Calculated properties

Crystal & Case & Functional & Remark & Zero-point vibrational energy correction to the activation energy of permeation, with respect to F2 gas [eV] \\
\hline
an extra F atom in amorphous Ta36Si14N50 & mean over cells & r2SCAN & not checked against measurements; a cell of the glass isn't fully settled; the settled glass's own saddles weren't calculated, which makes the barrier unsure; a learned potential made the glass & 0.02 \\